Computed values

| Compound | Symmetry | Functional | Result |
|---|---|---|---|
| LaIr5 | P6/mmm | DFT (PBE) | density 16.82 g/cm³; energy above competing phases 84 meV/atom; cohesive energy 7.09 eV/atom; states at Fermi level 1.35 per eV per atom |
| NiSiTe | R-3m | r2SCAN+rVV10 | density 6.55 g/cm³; energy above competing phases 54 meV/atom; cohesive energy 4.35 eV/atom; states at Fermi level 0.50 per eV per atom |
| BiSbTeS<sub>2</sub> | P2<sub>1</sub>/c | r2SCAN+D4 | density 6.04 g/cm³ |
| Rb2P3 | Fmmm | r2SCAN+rVV10 | density 2.81 g/cm³; energy above competing phases -46 meV/atom; cohesive energy 3.03 eV/atom |
| potassium iron chloride (K<sub>2</sub>FeCl<sub>5</sub>) | P4/mmm | r2SCAN+U | density 2.23 g/cm³; energy above competing phases 25 meV/atom |
| Ni4Rh5H3 | Immm | r2SCAN meta-GGA | density 10.39 g/cm³; energy above competing phases 69 meV/atom; cohesive energy 4.34 eV/atom; states at Fermi level 0.72 per eV per atom |
| cesium barium indium telluride (CsBaInTe<sub>3</sub>) | Cmcm | r2SCAN meta-GGA | density 4.60 g/cm³; energy above competing phases 42 meV/atom; cohesive energy 3.28 eV/atom |
| zinc manganese iron sulfide (ZnMnFe<sub>2</sub>S<sub>4</sub>) | I-42m | r2SCAN meta-GGA | density 3.77 g/cm³; energy above competing phases 47 meV/atom; cohesive energy 3.98 eV/atom |
| Lu-Mg-Rh-Sn compound LuMgRhSn | F-43m | DFT (PBE) | density 8.64 g/cm³; cohesive energy 4.10 eV/atom; states at Fermi level 0.52 per eV per atom |
| Na-Ba-Cd-Bi compound NaBa<sub>2</sub>Cd<sub>2</sub>Bi<sub>4</sub> | Cmce | r2SCAN meta-GGA | density 7.58 g/cm³; energy above competing phases 39 meV/atom; cohesive energy 2.45 eV/atom; states at Fermi level 0.64 per eV per atom |
| cesium iron oxide (Cs<sub>15</sub>Fe<sub>2</sub>O<sub>3</sub>) | P321 | r2SCAN meta-GGA | density 1.88 g/cm³; energy above competing phases 48 meV/atom; cohesive energy 1.91 eV/atom; states at Fermi level 0.72 per eV per atom |
| Na<sub>2</sub>La<sub>2</sub>O<sub>2</sub>Br<sub>5</sub> | C2/m | r2SCAN meta-GGA | density 4.52 g/cm³; energy above competing phases 13 meV/atom; cohesive energy 4.47 eV/atom |